Zr2CB [P-3m1] / PBE / electronic density of states near the Fermi level (within about 0.2 eV): 0.412 states/eV per atom / average Fermi velocity: 5.140 10⁵ m/s
titanium tantalum silicide TiTaSi2 [#123], on the lattice of TiTaAl2 / LDA / electronic density of states near the Fermi level (within about 0.2 eV): 0.662 states/eV per atom
rock-salt LaS / RPBE / electronic density of states near the Fermi level (within about 0.2 eV): 0.611 states/eV per atom / average Fermi velocity: 6.634 10⁵ m/s / Drude plasma energy ħω_p averaged over directions: 5.579 eV / bulk resistivity × MFP, directional mean: 11.52 10⁻¹⁶ Ω m²
BaZn [Pm-3m], on the lattice of BaCd / BLYP / electronic density of states near the Fermi level (within about 0.2 eV): 0.715 states/eV per atom / average Fermi velocity: 6.137 10⁵ m/s / Drude plasma energy ħω_p averaged over directions: 4.404 eV / bulk resistivity × MFP, directional mean: 17.12 10⁻¹⁶ Ω m²